Simulation summary

When W3TeSe5 in Cm, No. 8 is calculated with r2SCAN+rVV10, the V/N is 21.6 Å3/atom.
When KBa2CoN3 in P21/m is calculated with r2SCAN, the V/N is 22.0 Å3/atom.
When K6H4O in R-3c, No. 167 is calculated with r2SCAN+rVV10, the V/N is 23.2 Å3/atom.
When Hf7AsO16 in P1, No. 1 is calculated with r2SCAN, the V/N is 11.2 Å3/atom.